{"compound": "hydroxylated wurtzite ZnO(10-10), with 3.0 terminal OH, 3.0 bridging OH and 3.0 H2O per nm²", "system": "etch step *Zn + *OH + HF(g) → *Zn-F + H2O(g) (HF turning OH into H2O), A_cell = 1.34 nm²", "method": "transition-state theory on RPBE//r2SCAN+rVV10", "remark": "not checked against measurements", "decadic logarithm of the barrier-crossing rate constant in s⁻¹ from the adsorbed state at 25 °C": 7.5, "decadic logarithm of the barrier-crossing rate constant in s⁻¹ from the adsorbed state at 250 °C": 9.7, "decadic logarithm of the barrier-crossing rate constant in s⁻¹ from the adsorbed state at 600 °C": 10.8}
{"compound": "bare Si0.75Ge0.25(001)-2×1 surface, epitaxially strained to silicon (−1.0%)", "system": "reaction Pb (adatom) + Si (top layer) → Pb (top layer) + Si (adatom) (an adatom's exchange into the top layer), in-plane supercell area 2.36 nm²", "method": "transition-state theory on r2SCAN+rVV10", "remark": "not checked against measurements; a structure isn't fully relaxed; one random arrangement of the alloy", "log10 of the rate coefficient for crossing the barrier, in s⁻¹, at 400 °C": 2.8, "log10 of the rate coefficient for crossing the barrier, in s⁻¹, at 600 °C": 5.1, "log10 of the rate coefficient for crossing the barrier, in s⁻¹, at 800 °C": 6.6, "log10 of the rate coefficient for crossing the barrier, in s⁻¹, at 1000 °C": 7.6}
{"compound": "α-cristobalite SiO2(101) at a hydroxyl coverage of 4.9 nm⁻² (one OH per silanol Si)", "system": "reaction O-H* + GeCl4 + NMe3 → O-GeCl3* + NMe3·HCl (first ligand exchange), A_cell = 1.63 nm²", "method": "transition-state theory on r2SCAN+rVV10", "remark": "this method missed its lab check on barriers; the products lie above the transition state", "decadic logarithm of the unimolecular rate constant (s⁻¹) for reaction of the adsorbed complex at 100 °C": 3.2, "decadic logarithm of the unimolecular rate constant (s⁻¹) for reaction of the adsorbed complex at 200 °C": 5.0, "decadic logarithm of the unimolecular rate constant (s⁻¹) for reaction of the adsorbed complex at 300 °C": 6.2, "decadic logarithm of the unimolecular rate constant (s⁻¹) for reaction of the adsorbed complex at 400 °C": 7.0}
{"compound": "otherwise bare Ge(001)-(2×1)", "system": "reaction SnH2* → Sn* + H2(g) (elimination from an adsorbed fragment; the group's H leaves with one of its own H atoms) bridging the two atoms of one dimer (Ge and Ge), in-plane supercell area 2.56 nm²", "method": "transition-state theory on rev-vdW-DF2//r2SCAN+rVV10", "remark": "not checked against measurements; the surface rearranged as it relaxed", "log10 of the rate coefficient in s⁻¹ for crossing the barrier from the path's starting point at 300 °C": 6.7, "log10 of the rate coefficient in s⁻¹ for crossing the barrier from the path's starting point at 400 °C": 7.6, "log10 of the rate coefficient in s⁻¹ for crossing the barrier from the path's starting point at 500 °C": 8.3}
{"compound": "β-Si3N4(0001) at 6.0 Si-H/nm² plus 6.0 NH/nm²", "system": "etch step (*N)2(*NH)SiH + HF(g) + HF(g) → (*N)2SiHF···*NH2 + HF(g) (HF adding across the Si-N back bond (to *NH), with a second HF as the proton's relay), A_cell = 1.50 nm²", "method": "transition-state theory on RPBE//r2SCAN+rVV10", "remark": "r2SCAN+rVV10 missed its lab check on barriers; the products lie above the transition state", "decadic logarithm of the barrier-crossing rate constant in s⁻¹ from the adsorbed state at 25 °C": -2.3, "decadic logarithm of the barrier-crossing rate constant in s⁻¹ from the adsorbed state at 250 °C": 3.7, "decadic logarithm of the barrier-crossing rate constant in s⁻¹ from the adsorbed state at 600 °C": 6.9}
{"compound": "hydroxylated monoclinic ZrO2(-111), with 4.5 bridging OH per nm²", "system": "reaction O-H* + O-Zr(NEt2)3* → (O)2Zr(NEt2)2* + HNEt2 (later ligand exchange; following O-H* + Zr(NEt2)4 → O-Zr(NEt2)3* + HNEt2; the grafted Zr is bonded to two O of the surface), A_cell = 1.33 nm²", "method": "transition-state theory on RPBE//r2SCAN+rVV10", "remark": "r2SCAN+rVV10 missed its lab check on barriers", "log_10 of the elementary rate constant k in s⁻¹ for passage over the barrier at T = 100 °C": 5.2, "log_10 of the elementary rate constant k in s⁻¹ for passage over the barrier at T = 200 °C": 6.8, "log_10 of the elementary rate constant k in s⁻¹ for passage over the barrier at T = 300 °C": 7.8, "log_10 of the elementary rate constant k in s⁻¹ for passage over the barrier at T = 400 °C": 8.6}
{"compound": "Si0.5Ge0.5(100) p(2×2), clean, with buckled (asymmetric) dimers", "system": "etch step (*Ge)(*GeF)(*Si)SiF → (*Ge)(*Si)SiF2 + *Ge (F moving from its neighbour; once the site has reacted with 1 F2), A_cell = 1.22 nm²", "method": "transition-state theory on r2SCAN+rVV10", "remark": "this method missed its lab check on barriers; one random arrangement of the alloy", "log10 rate constant for passage through the transition state (s⁻¹, T = 25 °C)": -5.9, "log10 rate constant for passage through the transition state (s⁻¹, T = 250 °C)": 2.2, "log10 rate constant for passage through the transition state (s⁻¹, T = 600 °C)": 6.5}
{"compound": "otherwise H-covered Ge(001)-2×1", "system": "reaction CH3* + H* → CH4(g) (recombinative desorption) at the two atoms of one dimer (Ge-CH3 and Sn-H), 2.56 nm² cell", "method": "transition-state theory on RPBE//r2SCAN+rVV10", "remark": "r2SCAN+rVV10 missed its lab check on barriers; the surface rearranged as it relaxed", "log10 of the rate coefficient for crossing the barrier, in s⁻¹, at 300 °C": -2.2, "log10 of the rate coefficient for crossing the barrier, in s⁻¹, at 400 °C": 0.1, "log10 of the rate coefficient for crossing the barrier, in s⁻¹, at 500 °C": 1.9}
{"compound": "otherwise bare Ge(001)-2×1 with one P atom paired with the first atom in its dimer", "system": "reaction Cl* + H* → HCl(g) (recombinative desorption) at neighbouring atoms of two dimers in one row (Ge-Cl and Ge-H), in-plane supercell area 2.56 nm²", "method": "transition-state theory on HSE06-D3(BJ)//r2SCAN+rVV10", "remark": "r2SCAN+rVV10 missed its lab check on barriers; the products lie above the transition state", "log10 of the rate coefficient for crossing the barrier, in s⁻¹, at 300 °C": -3.7, "log10 of the rate coefficient for crossing the barrier, in s⁻¹, at 400 °C": -1.1, "log10 of the rate coefficient for crossing the barrier, in s⁻¹, at 500 °C": 0.8}
{"compound": "(110) surface of MgF2", "system": "ligand transfer F* + B(CH3)3 → CH3* + BF(CH3)2, which hands CH3 to a top Mg atom (originally bonded to 5 F), 1.58 nm² slab cell", "method": "transition-state theory on rev-vdW-DF2//r2SCAN+rVV10", "remark": "r2SCAN+rVV10 missed its lab check on barriers; a lower path may exist; the products lie above the transition state", "common logarithm of the elementary-step rate constant in s⁻¹ at 150 °C, referenced to the adsorbed state": -11.5, "common logarithm of the elementary-step rate constant in s⁻¹ at 250 °C, referenced to the adsorbed state": -6.8, "common logarithm of the elementary-step rate constant in s⁻¹ at 350 °C, referenced to the adsorbed state": -3.6}
{"compound": "hydroxylated α-Al2O3(0001) (15.3 bridging OH nm⁻²)", "system": "reaction O-BCl2* + H2O → O-BCl(OH)* + HCl (co-reactant's ligand exchange; following O-H* + BCl3 → O-BCl2* + HCl; the grafted B is bonded to one O of the surface), A_cell = 1.37 nm²", "method": "transition-state theory on RPBE//r2SCAN+rVV10", "remark": "r2SCAN+rVV10 missed its lab check on barriers; a lower path may exist", "decadic logarithm of the unimolecular rate constant (s⁻¹) for reaction of the adsorbed complex at 300 °C": 6.0}
{"compound": "hydroxylated (111) surface of bixbyite-type In2O3, bearing 3.4 bridging OH groups per square nanometre", "system": "reaction O-InMe2* + O3 → O-InMe(CH2-OOOH)* (oxidant's insertion; following O-H* + InMe3 → O-InMe2* + CH4; the grafted In is bonded to one O and one OH of the surface), in-plane supercell area 1.78 nm²", "method": "transition-state theory on HSE06-D3(BJ)//r2SCAN+rVV10", "remark": "not checked against measurements; a higher saddle may lie on the way; a lower path may exist; one determinant describes ozone poorly", "log k (base 10, s⁻¹) referenced to the adsorbed state, T = 300 °C": 6.4, "log k (base 10, s⁻¹) referenced to the adsorbed state, T = 400 °C": 7.5}
{"compound": "otherwise clean (110)-oriented InSb surface", "system": "reaction Cl* + H* → HCl(g) (recombinative desorption) at two top atoms that face each other across a trough (In-Cl and Sb-H), in-plane supercell area 1.80 nm²", "method": "transition-state theory on HSE06-D3(BJ)//r2SCAN+rVV10", "remark": "r2SCAN+rVV10 missed its lab check on barriers; the products lie above the transition state", "log10 of the rate coefficient for crossing the barrier, in s⁻¹, at 300 °C": 8.9, "log10 of the rate coefficient for crossing the barrier, in s⁻¹, at 400 °C": 9.5, "log10 of the rate coefficient for crossing the barrier, in s⁻¹, at 500 °C": 9.9}
{"compound": "single-layer MoS2 with 1 of every 16 top-layer S atoms removed", "system": "etch step O2(g) → O (on 1 Mo and 1 S) + O (on 3 Mo) (O2 breaking its O-O bond), A_cell = 1.40 nm²", "method": "transition-state theory on rev-vdW-DF2//r2SCAN+rVV10", "remark": "not checked against measurements; a lower path may exist; a spin crossing wasn't calculated", "decadic logarithm of the barrier-crossing rate constant in s⁻¹ from the adsorbed state at 25 °C": -1.0, "decadic logarithm of the barrier-crossing rate constant in s⁻¹ from the adsorbed state at 250 °C": 5.2, "decadic logarithm of the barrier-crossing rate constant in s⁻¹ from the adsorbed state at 600 °C": 8.5}
{"compound": "bare Ag(111)", "system": "reaction NH3 → NH2* + H* (dissociative adsorption), 1.15 nm² cell", "method": "transition-state theory on r2SCAN+rVV10", "remark": "this method missed its lab check on barriers", "log k (base 10, s⁻¹) referenced to the adsorbed state, T = 300 °C": -5.1, "log k (base 10, s⁻¹) referenced to the adsorbed state, T = 400 °C": -2.6}
{"compound": "hydroxylated rutile SnO2(110) at terminal and bridging OH coverages of 4.7 and 4.7 per nm²", "system": "reaction OH* + phenol → OPh* + H2O (surface group's replacement), in-plane supercell area 1.29 nm²", "method": "transition-state theory on r2SCAN+rVV10", "remark": "not checked against measurements; sensitive to the slab's thickness", "log k (base 10, s⁻¹) referenced to the adsorbed state, T = 100 °C": -2.6, "log k (base 10, s⁻¹) referenced to the adsorbed state, T = 200 °C": 0.7, "log k (base 10, s⁻¹) referenced to the adsorbed state, T = 300 °C": 2.8, "log k (base 10, s⁻¹) referenced to the adsorbed state, T = 400 °C": 4.3}
{"compound": "clean (110) face of GaAs", "system": "reaction PH2C(CH3)3(g) → PHC(CH3)3* + H* (dissociative adsorption; PHC(CH3)3 goes to the Ga atom and H to the As atom) at two bonded surface atoms (bare Ga and bare As), in-plane supercell area 1.35 nm²", "method": "transition-state theory on RPBE//r2SCAN+rVV10", "remark": "r2SCAN+rVV10 missed its lab check on barriers", "log k (base 10, s⁻¹) referenced to the adsorbed state, T = 400 °C": 3.2}
{"compound": "unpassivated Ta(110) surface", "system": "reaction C5H5* + H* → CpH (ligand's removal by adsorbed hydrogen; following CpH → C5H5* + H*), in-plane supercell area 1.23 nm²", "method": "transition-state theory on rev-vdW-DF2//r2SCAN+rVV10", "remark": "not checked against measurements; the products lie above the transition state", "log10 of the rate coefficient for crossing the barrier, in s⁻¹, at 100 °C": -1.2, "log10 of the rate coefficient for crossing the barrier, in s⁻¹, at 200 °C": 1.9, "log10 of the rate coefficient for crossing the barrier, in s⁻¹, at 300 °C": 3.9, "log10 of the rate coefficient for crossing the barrier, in s⁻¹, at 400 °C": 5.3}
{"compound": "otherwise clean GaP(110)", "system": "reaction C2H5* + H* → C2H6(g) (recombinative desorption) at two top atoms that face each other across a trough (Ga-C2H5 and P-H), 1.25 nm² cell", "method": "transition-state theory on rev-vdW-DF2//r2SCAN+rVV10", "remark": "r2SCAN+rVV10 missed its lab check on barriers", "log_10 of the elementary rate constant k in s⁻¹ for passage over the barrier at T = 400 °C": 4.7, "log_10 of the elementary rate constant k in s⁻¹ for passage over the barrier at T = 550 °C": 6.2, "log_10 of the elementary rate constant k in s⁻¹ for passage over the barrier at T = 700 °C": 7.2}
{"compound": "otherwise saturated Cl/Si(001)-(2×1) surface", "system": "reaction Si2Cl6(g) → Si2Cl5* + Cl* (dissociative adsorption) at the two atoms of one dimer (bare Si and bare Si), A_cell = 2.36 nm²", "method": "transition-state theory on r2SCAN+rVV10", "remark": "this method missed its lab check on barriers", "decadic logarithm of the unimolecular rate constant (s⁻¹) for reaction of the adsorbed complex at 800 °C": 9.7, "decadic logarithm of the unimolecular rate constant (s⁻¹) for reaction of the adsorbed complex at 1000 °C": 10.1}
{"compound": "β-phase Ga2O3(010) surface after hydroxylation, with areal densities of 5.8 nm⁻² for terminal OH and 5.8 nm⁻² for bridging OH", "system": "reaction O-InMe(dmp)* + H2O → O-In(OH)(dmp)* + CH4 (co-reactant's ligand exchange; following O-H* + InMe2(dmp) → O-InMe(dmp)* + CH4; the grafted In is bonded to two OH of the surface; dmp = 3-dimethylaminopropyl), in-plane supercell area 1.37 nm²", "method": "transition-state theory on r2SCAN+rVV10", "remark": "this method missed its lab check on barriers; a higher saddle may lie on the way; the barrier may be largely the molecule's release from another site", "log k (base 10, s⁻¹) referenced to the adsorbed state, T = 400 °C": 2.8}
{"compound": "monoclinic HfO2(-111) bearing 2.3 terminal OH and 2.3 bridging OH per nm² (hydroxylated)", "system": "reaction O-H* + O-SiH2(NEt2)* → (O)2SiH2* + HNEt2 (later ligand exchange; following O-H* + SiH2(NEt2)2 → O-SiH2(NEt2)* + HNEt2; the grafted Si is bonded to one O of the surface), A_cell = 1.31 nm²", "method": "transition-state theory on HSE06-D3(BJ)//r2SCAN+rVV10", "remark": "r2SCAN+rVV10 missed its lab check on barriers; other bonds change too; the products lie above the transition state", "log_10 of the elementary rate constant k in s⁻¹ for passage over the barrier at T = 100 °C": 4.1, "log_10 of the elementary rate constant k in s⁻¹ for passage over the barrier at T = 200 °C": 6.0, "log_10 of the elementary rate constant k in s⁻¹ for passage over the barrier at T = 300 °C": 7.2, "log_10 of the elementary rate constant k in s⁻¹ for passage over the barrier at T = 400 °C": 8.1}
{"compound": "bare tetragonal W2N(001), of the β-Mo2N type", "system": "etch step *NH + HCl(g) → Cl (on 2 W) + *NH-H (HCl splitting its H-Cl bond; once the site has reacted with 1 HCl), 1.46 nm² slab cell", "method": "transition-state theory on RPBE//r2SCAN+rVV10", "remark": "not checked against measurements; a barrierless path may exist; a higher saddle may lie on the way; a lower path may exist; its electronic state is in doubt; the reference surface relaxed to a lower form; the saddle covers only a later part of the step; the surface is metastable, as it has a lower form", "log10 of the barrier-crossing rate constant in s⁻¹ from the initial state, 25 °C": -12.9, "log10 of the barrier-crossing rate constant in s⁻¹ from the initial state, 250 °C": -1.7, "log10 of the barrier-crossing rate constant in s⁻¹ from the initial state, 600 °C": 4.2}
{"compound": "otherwise hydrogen-covered (0001) face of 4H-SiC with bilayer steps", "system": "reaction CH3* + H* → CH2* + H2(g) (elimination from an adsorbed fragment; the group's H leaves with the other site's H) at two neighbouring atoms of a step's edge (C-CH3 and C-H), in-plane supercell area 2.62 nm²", "method": "transition-state theory on RPBE//r2SCAN+rVV10", "remark": "not checked against measurements; a lower path may exist; the saddle may be that of another motion", "log10 of the rate coefficient for crossing the barrier, in s⁻¹, at 1100 °C": 2.1, "log10 of the rate coefficient for crossing the barrier, in s⁻¹, at 1350 °C": 4.2, "log10 of the rate coefficient for crossing the barrier, in s⁻¹, at 1600 °C": 5.8}
{"compound": "MgCl2(10-14)", "system": "ligand transfer Cl* + Hdmae → dmae* + HCl (dmae = 2-dimethylaminoethoxide), which hands dmae to a top Mg atom (originally bonded to 5 Cl), 1.56 nm² cell", "method": "transition-state theory on RPBE//r2SCAN+rVV10", "remark": "r2SCAN+rVV10 missed its lab check on barriers; a lower path may exist", "common logarithm of the elementary-step rate constant in s⁻¹ at 150 °C, referenced to the adsorbed state": 0.9, "common logarithm of the elementary-step rate constant in s⁻¹ at 250 °C, referenced to the adsorbed state": 3.1, "common logarithm of the elementary-step rate constant in s⁻¹ at 350 °C, referenced to the adsorbed state": 4.7}